Compound  Space group  Functional  Reflectance (450 nm) [%]  Reflectance (550 nm) [%]  Reflectance (633 nm) [%]  Reflectance (650 nm) [%]
Mg4RhPtSi2  P-6m2  r²SCAN  47  50  47  45
Mg5Ag2In2  Cmce, no. 64  r²SCAN  85  85  85  84
MoPd2Ag  P4/mmm, no. 123  r²SCAN  61  58  59  58
YAuSn  P63mc  r²SCAN  56  57  56  55
RhCu6Zn  P-6m2  r²SCAN  61  67  69  70
Sr2AgZn  P21/m  r²SCAN  58  68  69  69
Zr5Ga2Bi  I4/mcm  r²SCAN  42  42  45  46
Sr2MgAu  Amm2, no. 38  r²SCAN  64  64  71  72
Mg5Au6Ge  Cmmm, no. 65  r²SCAN  79  78  79  79
Sc5CuIn3  P63/mcm, no. 193  r²SCAN  35  44  55  57
Ca2Pd7Al12  P-6, no. 174  r²SCAN  48  54  58  59
Mg3Pd12Sn  P4/mmm, no. 123  r²SCAN  62  59  60  60
Ba4PdSi3  Pmm2, no. 25  r²SCAN  41  43  43  43
Cu3Zn2Al2  R-3m, no. 166  r²SCAN  54  53  52  58
Hf3Cu2  I4/mmm  r²SCAN  51  53  57  56
PtSc4Se2S  P2/m, no. 10  r²SCAN  26  36  37  37
HfNiP  Pnma, no. 62  r²SCAN  44  48  52  52
Li3ZnGa  P21/m, no. 11  r²SCAN  42  43  45  48
Y3Ru3Ge2Si  P-62m, no. 189  r²SCAN  42  48  55  57
Ti4Ni4Si7  I4/mmm, no. 139  r²SCAN  44  50  52  52
c-TiS2  -  r²SCAN  25  31  51  50
V4AuC3  P63/mmc  r²SCAN  51  57  62  64
Sr2Mg5Ag4  Immm, no. 71  r²SCAN  73  78  80  81
Ca4LaTe5  I4/mmm, no. 139  r2SCAN+rVV10  25  19  16  15
Ti2CTe2  P-3m1  r2SCAN+rVV10  43  45  43  41
HfTiZn2  Fm-3m, no. 225  r²SCAN  51  52  54  54
La3Cu8Ga3  C2/m, no. 12  r²SCAN  52  57  57  58
CoS  P4/nmm, no. 129  r2SCAN+rVV10  43  48  42  41
Al8Ge  I4/mmm, no. 139  r²SCAN  91  89  88  88
Ca3ScSn12  P4/mmm, no. 123  r²SCAN  75  80  80  81
HfNiRh2  P4/mmm, no. 123  r²SCAN  59  51  45  44
Ta6Nb5W  Immm  r²SCAN  49  45  50  52